Simulation summary

rev-vdW-DF2 predicts that Mo self-diffusion along the coincidence interface of Mo(110) with two sheets of graphene (near-coincidence match of 16:22 surface cells, in-plane rotation 6.2°, misfit accommodated by straining graphene -0.1% and -2.6%) (remark: the same calculation in r2SCAN missed its lab check; an idealized interface) has a diffusion barrier of the Mo vacancy along [-111] of 1.57 eV, a diffusion barrier of the Mo vacancy along [1-12] of 1.57 eV, a self-interstitial migration barrier along [-111] (Mo) of 0.76 eV and a self-interstitial migration barrier along [1-12] (Mo) of 0.76 eV.